Formula	Space group	System	Functional	Remark	Result
Al(N(CH3)2)(CH3)2 adsorbed on Mo(111)	-	-	optB88-vdW//rev-vdW-DF2	the same calculation in rev-vdW-DF2 missed its lab check	adsorption energy E_ads (negative = bound) -3.44 eV; formation energy referenced to solid Al and gas-phase CH4, NH3 and H2 -0.83 eV
low-density amorphous InGaZnO4 (5.53 g/cm³)	-	In atom (bonded to 5 O at 2.11 to 2.18 Å), defect-free, quenched sample 8	LAK on r²SCAN geometries	such values missed their lab check, which had only other elements; a learned potential made the glass	¹¹⁵In C_Q 241 MHz
beta-silicon nitride	-	C at an interstitial site (C(i)), charge 0, spin 1, about Cs symmetry, nucleus: Si with 4 N at 1.73 to 1.74 Å, 5.25 Å from the atom with the most spin	hybrid DFT (HSE06)	the isotropic part lacks core polarization	weakest principal silicon-29 hyperfine coupling -3.73 MHz; ²⁹Si A-tensor principal component of second-largest magnitude -3.86 MHz; ²⁹Si A-tensor eigenvalue of greatest magnitude -4.76 MHz
wurtzite aluminum nitride	-	N-site Se (SeN), charge +1	hybrid DFT (HSE06)	-	Se self-force constant along the softest principal axis 18.6 eV/Å²; Se self-force constant in the principal direction of intermediate stiffness 19.7 eV/Å²; on-site force constant of Se along the stiffest direction 19.7 eV/Å²
fluorine interstitial in an platinum(111)/amorphous HfO2/platinum(111) stack	-	1.9 Å from the electrode's outer plane at interface 1, 9.9×10¹³ per cm²	hybrid DFT (HSE06)	one site in one model; only metastable here; run without spin; only its sign was checked against measurements	change in electron barrier height, ΔΦB,n (positive = higher EWF) 0.08 eV
gaseous SeI4	-	name: selenium tetraiodide	r²SCAN-D4//ωB97X-D3(BJ)	not checked against measurements; probably a little low, as the bonds to iodine come out too short	EA (vertical) 2.83 eV; VDE of the rearranged anion 3.88 eV
copper (Cu)	#225	under a constant hydrostatic pressure of 8 GPa, in tension along [111], other stresses relaxed, stress and strain counted from the hydrostatic state	DFT (r2SCAN)	past the first instability in r2SCAN	relative change in volume ΔV/V0 under 27.5% tensile strain 18.5 %; relative change in volume ΔV/V0 under 30% tensile strain 20.3 %
monoclinic hafnia	#14	C at an interstitial site (C(i)), net spin 0 μB at charge 0 and 1 μB at charge -1, in a metastable form at charge -1	hybrid DFT (HSE06)	one charge is never the lowest (negative U); the host also self-traps holes; such energies were too low in their lab check	vertical optical emission energy, defect to valence band, charge -1 before capture 2.50 eV
gaseous PdF2	-	name: palladium difluoride	ωB97X-D3(BJ)	a ground state's spin is unsure	vibrational wavenumber in the harmonic approximation (mode 1 out of 4, lowest first) 13 cm-1; vibrational wavenumber in the harmonic approximation (mode 2 out of 4, lowest first) 145 cm-1; vibrational wavenumber in the harmonic approximation (mode 3 out of 4, lowest first) 593 cm-1; vibrational wavenumber in the harmonic approximation (mode 4 out of 4, lowest first) 666 cm-1
hexagonal lanthana	#164	H–vacancy defect pair (H(i)–Vac(O)), in its lowest form at each charge	DFT (r2SCAN)	the supercell may bias an open shell's anisotropy; not checked against measurements	dE_f/dε_∥ ((001) biaxial strain, tension positive, charge state -3, EF = E_VBM) -226 meV/%; strain derivative of the defect formation energy under uniaxial tension along [100], charge state -3, Fermi level at the VBM -43 meV/%
Ga2O3 with an amorphous structure	-	O atom (bonded to 3 Ga at 1.85 to 1.99 Å) (the lower in coupling of 2 such), defect-free, quenched sample 3	HSE06 on r²SCAN geometries	such values missed their lab check; a learned potential made the glass; the sign means little, as η is near 1	¹⁷O quadrupolar coupling constant C_Q -5.02 MHz
hydroxylated (101) surface of α-cristobalite SiO2, 4.9 OH nm⁻², all single silanols	-	reaction O-AlMe2* + H2O + H2O → O-AlMe(OH)* + CH4 + H2O (co-reactant's ligand exchange; following O-H* + AlMe3 → O-AlMe2* + CH4; the grafted Al is bonded to one O and one OH of the surface), 1.63 nm² cell	transition-state theory on RPBE//r²SCAN+rVV10	r2SCAN+rVV10 missed its lab check on barriers; other bonds change too	common logarithm of the rate constant in s⁻¹ for the adsorbed reactant to cross the barrier at 100 °C 8.8; common logarithm of the rate constant in s⁻¹ for the adsorbed reactant to cross the barrier at 200 °C 9.7; common logarithm of the rate constant in s⁻¹ for the adsorbed reactant to cross the barrier at 300 °C 10.3; common logarithm of the rate constant in s⁻¹ for the adsorbed reactant to cross the barrier at 400 °C 10.7